Calculated properties

At the r²SCAN level, Ag1 Cu2 Pd1 (P4/mmm) shows a colour CIELAB (L*) of 82, a colour CIELAB (a*) of 1, a colour CIELAB (b*) of 5 and a colour CIELAB (C*) of 5.
At the r²SCAN level, Au2 Bi1 Ca1 (Amm2) shows a colour CIELAB (L*) of 86, a colour CIELAB (a*) of -4, a colour CIELAB (b*) of 7 and a colour CIELAB (C*) of 9.
At the r²SCAN level, Au4 Rh1 Zn5 (P4/mmm) shows a colour CIELAB (L*) of 86, a colour CIELAB (a*) of 4, a colour CIELAB (b*) of 5 and a colour CIELAB (C*) of 6.
According to r²SCAN, Ba1 Ge6 Rh3 (Cmcm) has a colour CIELAB (L*) of 73, a colour CIELAB (a*) of 1, a colour CIELAB (b*) of -1 and a colour CIELAB (C*) of 1.